Calculated properties

The (111) surface of Gd2ZnTiO6 in P2_1/c was studied in r2SCAN meta-GGA, where its specific surface energy equals 1.23 J m-2.
The (201) surface of CaRhAl in Pnma was studied in r2SCAN meta-GGA, where its specific surface energy equals 1.11 J m-2.
Within r2SCAN meta-GGA, the (201) surface of Zr5N2 in C2/c is found to have a specific surface energy of 2.14 J m-2.
The (001) surface of Rb2NiO2 in I4/mmm was studied in r²SCAN+U, where its specific surface energy equals 0.22 J m-2.
Within r²SCAN+rVV10, the (100) surface of ScGe3Te6 in P2_1/m is found to have a specific surface energy of 0.20 J m-2.
Within r²SCAN+rVV10, the (112) surface of Sn3WO6 in C2/c (remark: perhaps lowered by a distortion) is found to have a specific surface energy of 0.25 J m-2.
Within r2SCAN meta-GGA, the (10-10) surface of Ti10Ge3As3 in P-62m is found to have a specific surface energy of 1.76 J m-2.
The (211) surface of LaHgSn2 in P4/mmm was studied in r2SCAN meta-GGA, where its specific surface energy equals 0.67 J m-2.
The (100) surface of alpha-ZrW2O8 was studied in r2SCAN meta-GGA (remark: perhaps lowered by a distortion), where its specific surface energy equals 0.60 J m-2.
The (102) surface of AuGaSe2 in I-42d was studied in r²SCAN+rVV10 (remark: perhaps lowered by a distortion), where its specific surface energy equals 0.31 J m-2.
Within r2SCAN meta-GGA, the (0001) surface of LiBC in P6_3/mmc is found to have a specific surface energy of 1.25 J m-2.
Within r2SCAN meta-GGA, the (110) surface of Ti5VFe4 in P4/mmm is found to have a specific surface energy of 2.35 J m-2.
The (11-21) surface of TbNi2Ir3 in P6/mmm (no spin) was studied in r2SCAN meta-GGA, where its specific surface energy equals 2.23 J m-2.
The (103) surface of MgCd2ZnTe4 in I-4 was studied in r2SCAN meta-GGA, where its specific surface energy equals 0.44 J m-2.
The (10-14) surface of ZnAl in R-3m was studied in r²SCAN+D4, where its specific surface energy equals 0.87 J m-2.
Within r2SCAN meta-GGA, the (01-15) surface of ErNi3Al9 in R32 (no spin) is found to have a specific surface energy of 1.83 J m-2.
The (01-15) surface of Hf3Ti2Al3 in R-3m was studied in r2SCAN meta-GGA, where its specific surface energy equals 1.93 J m-2.
Within r2SCAN meta-GGA, the (11-3) surface of Pr2Dy3Si4 in P2_1/c is found to have a specific surface energy of 1.17 J m-2.
Within r2SCAN meta-GGA, the (10-11) surface of DyCd2 in P6/mmm is found to have a specific surface energy of 0.96 J m-2.
The (310) surface of GaBi2Te in P4/mmm was studied in r²SCAN+rVV10 (remark: perhaps lowered by a distortion), where its specific surface energy equals 0.33 J m-2.
The (011) surface of Ag2ZnSiO4 in Pc was studied in r²SCAN+rVV10, where its specific surface energy equals 0.89 J m-2.
Within r2SCAN meta-GGA, the (010) surface of Mg3In2Se6 in C2/m is found to have a specific surface energy of 0.35 J m-2.
Within r2SCAN meta-GGA, the (0001) surface of Cs2Hf(BO3)2 in R-3m is found to have a specific surface energy of 0.06 J m-2.
Within r2SCAN meta-GGA, the (100) surface of PbO2 in Pnma is found to have a specific surface energy of 0.64 J m-2.
The (11-20) surface of YAgS2 in R3m was studied in r²SCAN+rVV10, where its specific surface energy equals 0.73 J m-2.
Within r2SCAN meta-GGA, the (116) surface of B2AsP in I-42d (remark: may be polar) is found to have a specific surface energy of 1.84 J m-2.
The (10-1) surface of Cu2HgGeTe3S in Cm was studied in r²SCAN+rVV10, where its specific surface energy equals 0.50 J m-2.
The (20-23) surface of GaTi4N3 in P6_3/mmc was studied in r2SCAN meta-GGA, where its specific surface energy equals 2.13 J m-2.
Within r2SCAN meta-GGA, the (101) surface of monoclinic UFeGe is found to have a specific surface energy of 1.51 J m-2.
Within r2SCAN meta-GGA, the (110) surface of ScTi2N in Cmmm is found to have a specific surface energy of 1.99 J m-2.
Within r2SCAN meta-GGA, the (210) surface of TiW8 in I4/mmm is found to have a specific surface energy of 3.84 J m-2.
Within r2SCAN meta-GGA, the (010) surface of La5AlSi2O13 in Pm is found to have a specific surface energy of 0.97 J m-2.